According to vdW-DF3-opt2, Pd2RbCs3Te2Se2 in P1 has a directional harmonic mean hole mass ⟨1/mh*⟩⁻¹ of 1.065 m_e and a mixing energy relative to Cs3RbPd2Te4 and Cs3RbPd2Se4 in the C2 structure of 14.06 meV/atom.